isolated Cu⁰–Re⁰ atom pair, lowest electronic state found, head-on collision, by centre-of-mass energy
functional: scalar-relativistic PBE0
remark: not checked against measurements; lacks spin-orbit coupling, which matters here
distance of closest approach (at 1 eV): 1.905 Å
distance of closest approach (at 3 eV): 1.784 Å
distance of closest approach (at 10 eV): 1.576 Å
distance of closest approach (at 30 eV): 1.340 Å
distance of closest approach (at 100 eV): 1.082 Å

gaseous YCl3(NHMe2)
functional: PBE0-D3(BJ)
Y-Cl distance (centre to ligand): 2.467 Å
Y-N distance (centre to ligand): 2.402 Å
intrinsic atomic orbital charge on the central Y: 1.20 e
Bader charge on the central Y: 2.13 e